With r²SCAN+D3(BJ)-ATM, we obtain for Nb3Ru7Ir2 (space group P-4m2) an electronic DOS in a window of about ±0.4 eV centered on the Fermi energy of 0.928 states/eV per atom.
With PBEsol+DMFT, we obtain for HfCoNi4 (space group F-43m) a maximum long-time d-shell magnetic moment in the paramagnetic phase of 1.537 Bohr magnetons and a maximum short-time (τ = 0) d-shell moment of 1.815 Bohr magnetons.
With optB88-vdW, we obtain for Ag2CrBr6 (space group R-3) (remark: doubtful: the smearing may have much effect on the result) a total magnetic moment per atom of 0.28 Bohr magnetons per atom.
With DFT-PBEsol, we obtain for the (010) Zr3Ir2NiZnAl2 surface (space group Amm2) (18.3 Å thick) a specific surface energy of 2.36 J m⁻².
Calculations on a substitutional lithium impurity at the gallium site (Li_Ga) (next to 8 Ga and 1 Ge) in Ga8Ge (space group C2/m) (1 of 24 replaced) with MACE-MPA-0 (machine-learned potential) (remark: doubtful) yield a substitutional energy of -0.50 eV.
With DFT-r2SCAN, we obtain for the (110) M-type GdTaO4 surface (4.8 Å thick) a total magnetic moment per atom of 1.17 Bohr magnetons per atom.
Calculations on neutral interstitial aluminum (Al_i) in SrPtCuAl5 (space group Imm2) (32-site supercell) with HISS yield an electronic DOS in a window of about ±0.4 eV centered on the Fermi energy of 0.241 states/eV per atom.
Calculations on Ba3Al2SnO9 (space group P-3m1) with DFT-r2SCAN yield an electronic DOS in a window of about ±0.4 eV centered on the Fermi energy of 0.735 states/eV per atom.
Calculations on the (11-20) SrAuAg surface (space group P-6m2) (11.8 Å thick) with DFT-r2SCAN yield an average nearest-neighbor distance ⟨dNN⟩ of 2.916 Å, a slab thickness between the outermost nuclei of 9.684 Å and a minimum nearest-neighbour distance of 2.712 Å.
Calculations on MgGeP2O8 (space group C2/m) with DFT-r2SCAN yield an a-axis lattice constant of 7.676 Å, a cell length b of 5.141 Å and a c-axis lattice parameter of 6.362 Å.
With DFT-PBEsol, we obtain for Nb3IrPt2 (space group P4/mmm) an incompressibility of 264 GPa.
Calculations on a substitutional iodine impurity at the tellurium site (I_Te) in Pd7GaAs2Te2 (space group I4/mmm) (1 of 4 replaced) with DFT-HSE06 (remark: doubtful) yield a substitutional energy of 0.60 eV.
With HISS, we obtain for the (010) WSi2C3 surface (space group Imm2) (4.8 Å thick) a calculated band gap of 0.00 eV.
With MACE-MPA-0 (machine-learned potential), we obtain for a neutral nickel vacancy (V_Ni) (next to 6 Al and 4 Ni) in CaNi5Al7 (space group Imm2) (pure-element reservoirs, 26-atom supercell) an energy of formation of 1.83 eV.
Calculations on Ag2BiSbF8 (space group I4/mmm) with DFT-r2SCAN yield a mean atomic volume of 14.8 Å3/atom.
With DFT-PBEsol, we obtain for the (010) RuNiCu surface (space group Imm2) (9.0 Å thick) an electronic DOS in a window of about ±0.2 eV centered on the Fermi energy of 1.368 states/eV per atom, a degree of spin polarisation around EF of -16.32 % and a largest atomic spin magnetic moment of 0.587 Bohr magnetons.
Calculations on a substitutional zinc impurity at the gold site (Zn_Au) (site 1 of 3) in Y4PtAu3 (space group Pmm2) (1 of 12 replaced) with DFT-PBEsol yield an electronic DOS in a window of about ±0.4 eV centered on the Fermi energy of 0.683 states/eV per atom.
Calculations on the (100) BaH2TeO2F4 surface (space group Pmn2_1) (16.4 Å thick) with PBEsol+D3(BJ) yield an IP of 6.91 eV.
With HISS, we obtain for the (100) TiRhPtZn surface (space group I-4m2) (10.0 Å thick) a WF of 4.49 eV.
With DFT-HSE06, we obtain for the (10-10) surface of Au3Cu2Zn3 (space group P-62m) (12.1 Å film) (remark: doubtful: the k-mesh, or the interpolation on it, may be too coarse) a WF of 4.34 eV.
Calculations on the (010) surface of Ag3GaAl2 (space group Pmmn) (8.7 Å film) with PET-OMAD-S (machine-learned potential) yield a specific surface energy of 1.09 J m⁻².
With DFT-HSE06, we obtain for a substitutional silver impurity at the tantalum site (Ag_Ta) (3-fold site) in epsilon-TaN (space group P-62m) (dopant: Ag, 16.7%) an electronic DOS in a window of about ±0.4 eV centered on the Fermi energy of 0.234 states/eV per atom.
Calculations on a neutral tantalum-on-gallium antisite defect (Ta_Ga) in TaRuCoGa (space group F-43m) (pure-element reservoirs, 32-atom supercell) with DFT-r2SCAN yield an energy of formation of 0.61 eV.
Calculations on CdHg3S2TeSe (space group Amm2) with r²SCANh yield a mean atomic volume of 28.9 Å3/atom.
With DFT-r2SCAN, we obtain for the (100) PbSn4S5 surface (space group I4) (4.6 Å thick) an electron affinity χ of 4.02 eV.
Calculations on the (001) FeAuSb4 surface (space group P2_1/c) (12.9 Å thick) with DFT (LDA) (remark: doubtful: it includes the strain energy of another functional's geometry) yield a specific surface energy of 0.67 J m⁻².
With DFT-PBEsol, we obtain for the (001) surface of Pd4Ag (space group Immm) (20.8 Å film) an electronic DOS in a window of about ±0.2 eV centered on the Fermi energy of 1.742 states/eV per atom.
Calculations on a neutral gallium-on-gold antisite defect (Ga_Au) (site 2 of 3) in La2Au4Ga3Sb (space group P-4m2) (pure-element reservoirs, 30-atom supercell) with DFT-PBEsol yield an energy of formation of 0.05 eV.
Calculations on Ag2CuTaTe4 (space group P-42m) with MS1 yield a directionally averaged hole effective mass (harmonic mean) of 0.516 m_e.
Calculations on a substitutional sodium impurity at the hafnium site (Na_Hf) in Hf4ZrN4 (space group I4/m) (1 of 16 replaced) with DFT-HSE06 (remark: doubtful: it includes the strain energy of another functional's geometry) yield a substitutional energy of 2.39 eV.
With HSE12s+SOC, we obtain for the (110) surface of NbW3 (space group Fm-3m) (9.0 Å film) (remark: doubtful: it includes the strain energy of another functional's geometry) a specific surface energy of 3.52 J m⁻².
Calculations on La5NS4 (space group R-3m) with DFT-r2SCAN yield an a-axis lattice constant of 4.026 Å, a c-axis lattice parameter of 51.26 Å, a mass per unit volume of 5.795 g/cm^3, an average nearest-neighbor distance ⟨dNN⟩ of 2.854 Å and a minimum nearest-neighbour distance of 2.700 Å.